First-principles data

TASK run on interstitial O near the monoclinic ZrO2(001)/amorphous SiO2 interface, 3.6 Å into the monoclinic ZrO2 from interface 1, bonded to 1 O + 3 Zr at charge +2, bonded to 3 Zr at charge -2 (remark: one site in one model; a metastable level in HSE06; its depth differs with its charge; the same calculation in HSE06 missed its lab check) finished: Fermi level above the monoclinic ZrO2 VBM at which charge states +2 and +1 have equal formation energy = 0.92 eV